Simulation summary

| compound | symmetry | functional | average second-order on-site IFC of Li atoms [N/m] | average second-order on-site IFC of U atoms [N/m] | average second-order on-site IFC of Nb atoms [N/m] | average second-order on-site IFC of O atoms [N/m] |
|---|---|---|---|---|---|---|
| monoclinic LiUNbO6 | P2_1/c | r²SCAN | 48 | 678 | 535 | 212 |